First-principles data

At the r2SCAN meta-GGA level, HfZr3Ti3Tl [P3m1] shows a mass density of 7.997 g/cm^3, an average distance from each atom to its closest neighbor of 2.995 Å, an a of 6.202 Å, a unit cell dimension c of 9.975 Å and an average nearest-neighbor distance at the 12-coordinate Tl site of 3.094 Å.

According to SevenNet-0+D3(BJ) (machine-learned potential), orthorhombic Hf2N2Se [No. 71] has a bulk modulus K of 130 GPa.